{"compound": "Pm3̄m TaIr₃(100)/Fdd2 Ag₂O₃(010)", "method": "r2SCAN+rVV10", "remark": "this method failed a lab check: work of separation", "interfacial work of separation [J/m²]": 7.45}
{"compound": "P6̄2m TaN(101̄1)/I4mm BaSrTi₂O₆(100) [perovskite (110)]", "method": "r2SCAN+rVV10", "remark": "this method failed a lab check: work of separation", "interfacial work of separation [J/m²]": 2.22}